Simulation summary

According to optB88-vdW//rev-vdW-DF2, the dissociation of adsorbed C2H5 into adsorbed CH3 and CH2 on the Si-terminated C54 TiSi2(111) surface (remark: not checked against measurements) has a reaction energy relative to isolated adsorbed species, without coadsorbate interactions of 0.32 eV. At the r2SCAN+rVV10//rev-vdW-DF2 level, HCOOH(ads) → HCOO(ads) + H(ads) on Mo(110) at a CH2CHCH2 precoverage of 2.7 nm⁻² (periodic surface cell of 1.12 square nanometres) (remark: the same calculation in rev-vdW-DF2 missed its lab check on clean surfaces' barriers; the barrier may be too high, as the path starts above the reactants' lowest state; any barrier to entering the layer is left out) shows a transition-state energy relative to the gas-phase reactant of -0.90 eV. At the DFT-r2SCAN level, a H interstitial (H(i)) in rock-salt MgO (charge +1, C3v symmetry, atom: the defect's H, with 1 O and 3 Mg as neighbours) shows a single-atom spring constant k_max along the stiffest direction with all other atoms clamped of 41.5 eV/Å², an on-site force constant along the intermediate principal axis (all other atoms fixed) of 4.30 eV/Å², an on-site force constant along the softest direction (all other atoms fixed) of 4.28 eV/Å² and a decrease in harmonic zero-point energy on replacing hydrogen with deuterium of 96 meV. According to r2SCAN on HSE06 geometries, an Al vacancy (VAl) in α-Al2O3 (charge +2, spin 3/2, about C1 symmetry, nucleus: O with 3 Al at 1.87 to 1.93 Å, with the most spin, mean of 2 alike) (remark: a lower, rearranged state exists; the state is in doubt; in a test radical the isotropic part was over 25% off the all-electron value) has an isotropic part of the ¹⁷O hyperfine tensor of -30.9 MHz and an anisotropic ¹⁷O hyperfine coupling constant b (A∥ = a + 2b) of -37.6 MHz. According to HSE06 on r2SCAN+rVV10 geometries, wurtzite-type ZnO containing Ti at 2.08% of cation sites and charge-balancing cation vacancies at 2.08% of cation sites (stress-free, one Zn46TiO48 SQS, homogeneous ferroelectric reversal along the path through the layered-hexagonal nonpolar reference) has a calculated band gap (at the transition state) of 2.56 eV. At the transition-state theory on optB88-vdW//r2SCAN+rVV10 (no better than guessing on published processes) level, the initial uptake of MoO2Cl2 after the inhibitor butanethiol (100 Pa; a full layer wherever it stays) on Si(110), with one H on each top Si atom versus amorphous HfO2 with 6.7 OH per nm² (gas-phase precursor at a pressure of 10 Pa) (remark: r2SCAN+rVV10 missed its lab check on sticking probabilities; first steps on ideal surfaces, not a film's selectivity; one patch of a glass that a learned potential made; the limits are for a further step that takes 1 s or no time; this approach missed its lab check on selectivity; uptake on H-terminated Si(110) is rough) shows a lower limit of log10 of the uptake rate on H-terminated Si(110) over that on HfO2 (250 °C) of -10.6 and a upper limit of log10 of the uptake rate on H-terminated Si(110) over that on HfO2 (250 °C) of -5.8. According to DFT-r2SCAN, a Ga atom (bonded to 4 O; 3.51 Å from the defect) at interstitial H (charge -1; as a hydroxyl; nearest metals Zn at 2.4 Å, Ga at 2.5 Å, In at 2.5 Å, In at 2.8 Å and Ga at 3.2 Å) in reduced-density amorphous InGaZnO4 (ρ = 5.53 g cm⁻³) (remark: not checked against measurements; a learned potential made the glass; metals trap two of the electrons, and in HSE06 such forms are almost never as stable as charge +1; includes a lasting rearrangement of the glass; without the cell's charged background, about 0.2 eV higher per unit of positive charge; with the core hole its sign may differ) has a ΔE_B(Ga 1s, initial state) with respect to the pristine-film Ga average of -0.40 eV and a defect-induced initial-state shift in the Ga 1s binding energy of the same atom of -0.15 eV. According to HSE06 on r2SCAN geometries, one impact of a neutral 35 eV Ar atom on pristine monoclinic HfO2(-111) (incident along the normal, on a line that passes 0.80 Å from O 1.2 Å below the top and 1.59 Å from Hf 1.2 Å below the top, slab at 0 K, at the moment of the greatest force on the projectile) (remark: not checked against measurements; one trajectory, not a mean) has a system potential energy measured from that of the unperturbed target and the free projectile of 16.72 eV. At the rev-vdW-DF2 level, the reaction CH3C(CH)CH3* → CH3C(C)CH3* + H* on Ru(10-11) (remark: this method missed its lab check) shows an activation barrier relative to the adsorbed reactant of 0.15 eV. At the rev-vdW-DF2 level, the CH2C(C)OH adsorbate on Rh(211) shows a net Bader charge of the adsorbate of -0.31 e, a work function change upon adsorption at one adsorbate per 1.07 nm² of -0.22 eV and a wavenumber of the stiffest harmonic adsorbate mode of 3263 cm-1. At the LDA on r2SCAN+rVV10 geometries level, a shorted capacitor of polar (Pca21) Hf0.5Zr0.5O2 (001) between Mo(110) electrodes (8 cation planes thick, ordered alloy, bcc Mo strained to fit the film, abrupt single-domain model, polarization counted from cubic fluorite, with 1/2 O added and 1/2 H added for each outermost cation at its top interface, polarized away from the top interface) (remark: not checked against measurements) shows a through-thickness electric field in the film (positive along P, negative against it) of -2.0 MV/cm. According to ωB97M-V//r2SCAN+rVV10 with a CCSD(T) cluster correction, the etch step (*O)2SiF(OH) + HF(g) + HF(g) → (*O)2SiF2 + HF(g) + H2O(g) (HF replacing OH, with a second HF as the proton's relay) on amorphous SiO2 (4.1 OH/nm²) (initial bond lengths at one Si site: Si–F 1.59 Å, Si–O 1.59, 1.61, 1.63 Å, cell area 1.45 nm²) (remark: not checked against measurements; one patch of a glass that a learned potential made; one site of one small amorphous model; the reference surface relaxed to a lower form; the surface is metastable, as it has a lower form) has a ΔE_co-ads of the two molecules prior to reaction (negative means binding) of -0.95 eV, a reaction energy at infinite separation of both reactants and products of -0.26 eV, a reaction energy to the adsorbed products, referenced to the separated reactants, excluding desorption of -1.15 eV and a desorption energy (E_des) of both product molecules of 0.89 eV. At the ωB97M-V/SMD//B3LYP-D4 with 12 explicit outer waters and a learned potential's vibrations level, the aqueous conversion of [Mg(C2H6O7P2)(H2O)4] (octahedral, singlet, ligand bound by 2 phosphoryl O, protonated at alcohol O and phosphoryl O ×2) to [Mg(C2H6O7P2)(H2O)5] (octahedral, singlet, ligand bound by 1 phosphoryl O, protonated at alcohol O and phosphoryl O ×2) (balanced by liquid water; ligand, in any protonation state: 1-hydroxyethane-1,1-diphosphonate) (remark: not checked against measurements; unsure by about 10 kJ/mol) shows a standard-state Gibbs free energy change (25 °C) of 10.0 kJ/mol. At the TASK level, an O vacancy near the interface of amorphous HfO2 on amorphous InGaZn4O7 (2.0 Å into the amorphous InGaZn4O7 from interface 2, at a site bonded to 1 Ga + 1 In + 2 Zn) (remark: one site in one model; one charge is only metastable; the glass itself may hold the carrier; the defect moves or rebonds away from this site; includes a wider rearrangement of the stack; not converged with the cell's size; a lower structure may be missing; the same calculation in HSE06 missed its lab check) shows a defect level (+2/+1) above E_V of a-InGaZn4O7 of 2.76 eV. According to LAK ΔSCF on r2SCAN geometries, an O atom (of a hydroxyl; neighbours Ga at 1.86 Å (which has 4 O), Zn at 1.93 Å (4 O); H at 1.001 Å; 1.0 Å from the defect) at interstitial H (charge +1; as a hydroxyl; nearest metals Zn at 2.3 Å, Ga at 2.4 Å, Zn at 2.6 Å, Zn at 2.8 Å and Ga at 3.1 Å) in amorphous gallium-zinc oxide (2:1 Ga:Zn) (remark: a learned potential made the glass; without the cell's charged background, about 0.2 eV higher per unit of positive charge) has a core-electron binding energy shift ΔCEBE of O 1s from the O mean in the defect-free film of 1.10 eV. At the PBEsol on r2SCAN geometries level, the model's only Al atom bonded to three W, two O and one Al in the amorphous Al2O3 in a stack of amorphous Al2O3 MIM capacitor with W(110) electrodes (remark: atoms' shifts narrowly missed their lab check; one small model of the interface; the stack has a lower, rebuilt form; the shift's zero is unsure by a few tenths of an eV; the frozen core made Al's shifts 12% off in test molecules) shows an initial-state Al 2p binding-energy shift (relative to the mean line 3 to 5.5 Å from the metal in the amorphous Al2O3) of -0.86 eV.